PbZnTe$_2$ (space group P4/mmm) by DFT-PBEsol -> electronic density of states near the Fermi level (within about 0.2 eV) 0.417 states/eV per atom
ordered Sb$_{0.5}$P$_{0.5}$As$_2$Al$_2$ (space group Imm2), under 8 GPa by DFT (r2SCAN) -> electronic density of states near the Fermi level (within about 0.2 eV) 0.283 states/eV per atom